{"compound": "CsLi(N3)2", "space_group": "P4/m", "method": "r2SCAN meta-GGA", "energy of formation [eV per atom]": -0.15}
{"compound": "CrCoS₂", "space_group": "#166", "method": "DFT (PBE)", "energy of formation [eV per atom]": -0.30}
{"compound": "BeNi₄Si", "space_group": "#31", "method": "r2SCAN meta-GGA", "energy of formation [eV per atom]": -0.42}
{"compound": "LaCoAlCmO₆", "space_group": "#146", "method": "r2SCAN meta-GGA", "energy of formation [eV per atom]": -3.01}
{"compound": "CrHgPb₂O₆", "space_group": "#2", "method": "DFT (PBE)", "energy of formation [eV per atom]": -1.34}
{"compound": "TiBaS₃", "space_group": "#20", "method": "r2SCAN meta-GGA", "energy of formation [eV per atom]": -1.95}
{"compound": "Li4MgNi3O8", "space_group": "R-3m", "method": "r2SCAN meta-GGA", "energy of formation [eV per atom]": -1.76}
{"compound": "InRhMn₂", "space_group": "#139", "method": "r2SCAN meta-GGA", "energy of formation [eV per atom]": -0.26}
{"compound": "SnPdTh", "space_group": "#160", "method": "r2SCAN meta-GGA", "energy of formation [eV per atom]": -0.91}
{"compound": "Cs3Ag3As2", "space_group": "R-3m", "method": "DFT (PBE)", "energy of formation [eV per atom]": -0.36}
{"compound": "MnNH", "space_group": "#129", "method": "r2SCAN+rVV10", "energy of formation [eV per atom]": -0.43}
{"compound": "InCo₃C", "space_group": "#221", "method": "DFT (PBE)", "energy of formation [eV per atom]": 0.01}